DFT results

According to MS-B86bl, orthorhombic SnIn2Cu4Au in Pmm2, orthorhombic (remark: doubtful: it includes the strain energy of another functional's geometry) has an energy of mixing from AuCu4Sn3 and AuCu4In3 in the Pmm2 structure of -6.559 meV/atom.